| Crystal | Theory | Shortest interfacial C–Ru bond, adsorbate C to surface Ru [Å] | Shortest interfacial O–Ru bond, adsorbate O to surface Ru [Å] | Length of the longest C-C bond within the adsorbed species [Å] | C–O bond distance in the adsorbate [Å] |
|---|---|---|---|---|---|
| CH2C(O)CHCCHC adsorbed on the Ru(0001) surface | rev-vdW-DF2 | 2.00 | 2.03 | 1.46 | 1.32 |